r2SCAN+rVV10 run on BeSbF5 in P2_1 finished: ΔE_f = -2.91 eV/atom
HSE06 run on NaY2CuSe4 in R3m finished: calculated smallest direct gap = 2.50 eV